Calculated properties

crystal, symmetry, system, theory, calculated band gap [eV]
monoclinic Ga3InAs3N, #6, uniaxially strained by +3.6% along [001], r²SCAN, 0.0